Crystal & Space group & Case & Method & Remark & Result \\
\hline
K$_{2}$LiInAs$_{2}$ & Cmce & self-trapped electron polaron & r2SCAN+rVV10 & no self-trapped carrier was found & E$_{trap}$ 0.00 eV \\
zinc-blende CdTe & - & self-trapped electron polaron & r2SCAN+rVV10 & no self-trapped carrier was found & E$_{trap}$ 0.00 eV \\
KAgO & I4/mmm & self-trapped hole & r2SCAN & no self-trapped carrier was found & E$_{trap}$ 0.00 eV \\
tetragonal NaBH$_{4}$ & P4$_{2}$/nmc & hole trapped by its own lattice distortion & r2SCAN & - & E$_{trap}$ 1.46 eV; level energy relative to the VBM (E − E$_{VBM}$) 3.78 eV; lattice distortion energy 2.32 eV; hopping energy barrier E$_{hop}$ 0.13 eV \\
Ag$_{2}$Ti$_{4}$O$_{9}$ & C2/m & hole trapped by its own lattice distortion & r2SCAN & - & E$_{trap}$ 0.45 eV; level energy relative to the VBM (E − E$_{VBM}$) 1.10 eV; lattice distortion energy 0.65 eV; hopping energy barrier E$_{hop}$ 0.12 eV \\
MoO$_{3}$ & P6$_{3}$/m & hole trapped by its own lattice distortion & r2SCAN & - & E$_{trap}$ 0.67 eV; level energy relative to the VBM (E − E$_{VBM}$) 1.80 eV; lattice distortion energy 1.13 eV \\
Ba2HfSe2S2 & I4/mmm & self-trapped electron & r2SCAN+rVV10 & no self-trapped carrier was found & E$_{trap}$ 0.00 eV \\
trigonal Mg$_{3}$Bi$_{2}$ & - & self-trapped electron polaron & r2SCAN+rVV10 & no self-trapped carrier was found & E$_{trap}$ 0.00 eV \\
C-type Lu$_{2}$Si$_{2}$O$_{7}$ & - & hole trapped by its own lattice distortion & r2SCAN & - & E$_{trap}$ 0.83 eV; level energy relative to the VBM (E − E$_{VBM}$) 2.30 eV; lattice distortion energy 1.47 eV \\
MgZrN$_{2}$ & R$\bar{3}$m & hole trapped by its own lattice distortion & r2SCAN & no self-trapped carrier was found & E$_{trap}$ 0.00 eV \\
CaAl$_{2}$Te$_{4}$ & P4/nbm & hole trapped by its own lattice distortion & r2SCAN+rVV10 & no self-trapped carrier was found & E$_{trap}$ 0.00 eV \\
Ba$_{2}$CaC$_{6}$O$_{6}$N$_{6}$ & R$\bar{3}$ & self-trapped electron polaron & r2SCAN & - & E$_{trap}$ 0.81 eV; level position below the CBM 2.62 eV; lattice distortion energy 1.81 eV \\